DFT results

Compound & Space group & Case & Method & Remark & Result \\
\hline
alpha-Al2O3 & R-3c & Ru on Al's site, charge +1, spin 1, about C1 symmetry, nucleus: Al with 6 O at 1.83 to 2.02 Å, 2.85 Å from the atom with the most spin & hybrid DFT (HSE06) & - & ²⁷Al nuclear quadrupole coupling constant (NQCC) -2.73 MHz; asymmetry parameter η 0.21; site spin magnetisation (Voronoi-cell integration) 0.003 electrons; net s-electron spin within the atom's projector augmented-wave sphere 0.002 electrons; p-projected spin magnetization within the atom's PAW sphere 0.001 electrons \\
wurtzite aluminum nitride & P6_3mc & hafnium-on-aluminum substitution, charge -1, spin 1, about Cs symmetry, nucleus: Al with 4 N at 1.87 to 1.90 Å, 3.07 Å from the atom with the most spin & PBEsol on HSE06 geometries & the ground state is unsure & ²⁷Al nuclear quadrupole coupling constant (NQCC) -1.47 MHz; site spin magnetisation (Voronoi-cell integration) 0.017 electrons \\